DFT results

Al7BN8 (Cm), substitutional palladium on the boron site, an ordered alloy; r²SCAN; distance from the Pd atom to its nearest neighbour, N (charge -3) 2.29 Å; displacement of the Pd atom from the lattice site (charge -3) 0.29 Å